r2SCAN+rVV10 run on Ba4HfS6 in R-3c, at 600 K finished: κ_ph = 0.95 W m-1 K-1, lattice contribution to thermal conductivity in the isotopically pure limit = 0.95 W m-1 K-1, lattice thermal conductivity at a grain size of 100 nm = 0.79 W m-1 K-1, lattice thermal diffusivity α_L = 0.66 mm²/s, constant-volume heat capacity = 1.45 MJ/(m³ K), C_v-weighted anharmonic phonon linewidth as % of frequency = 5.4
r2SCAN+rVV10 run on UBa3TlS6 in #167, temperature: 600 K finished: κ_ph = 0.62 W m-1 K-1, lattice contribution to thermal conductivity in the isotopically pure limit = 0.62 W m-1 K-1, lattice thermal conductivity at a grain size of 100 nm = 0.55 W m-1 K-1, lattice thermal diffusivity α_L = 0.44 mm²/s, constant-volume heat capacity = 1.41 MJ/(m³ K), C_v-weighted anharmonic phonon linewidth as % of frequency = 6.8
r2SCAN run on Al2SrSiO3N2 in #19, temperature: 600 K finished: lattice thermal conductivity along the a axis = 2.1 W m-1 K-1, κ_L along b = 2.3 W m-1 K-1, lattice thermal conductivity κ_l in the c direction = 1.8 W m-1 K-1
r2SCAN run on Ag2GeO3 in #19, temperature: 300 K finished: κ_ph = 1.4 W m-1 K-1, lattice contribution to thermal conductivity in the isotopically pure limit = 1.4 W m-1 K-1, lattice thermal conductivity at a grain size of 100 nm = 1.2 W m-1 K-1, lattice thermal diffusivity α_L = 0.59 mm²/s, constant-volume heat capacity = 2.34 MJ/(m³ K), C_v-weighted anharmonic phonon linewidth as % of frequency = 4.2
r2SCAN run on Na2AlSi3O8(OH) in P-1, at 300 K finished: lattice thermal conductivity along the a axis = 2.4 W m-1 K-1, κ_L along b = 2.3 W m-1 K-1, lattice thermal conductivity κ_l in the c direction = 2.0 W m-1 K-1
r2SCAN run on Zn2SiO4-V in #74, temperature: 300 K finished: lattice thermal conductivity along the a axis = 6.0 W m-1 K-1, κ_L along b = 4.7 W m-1 K-1, lattice thermal conductivity κ_l in the c direction = 4.0 W m-1 K-1
r2SCAN+rVV10 run on SrCaMgSbAs in Cmc21, at 600 K finished: lattice thermal conductivity along the a axis = 1.9 W m-1 K-1, κ_L along b = 1.1 W m-1 K-1, lattice thermal conductivity κ_l in the c direction = 1.2 W m-1 K-1
r2SCAN run on Sr2AgPtO6 in P21/c, at 300 K finished: lattice thermal conductivity along the a axis = 2.2 W m-1 K-1, κ_L along b = 2.3 W m-1 K-1, lattice thermal conductivity κ_l in the c direction = 2.6 W m-1 K-1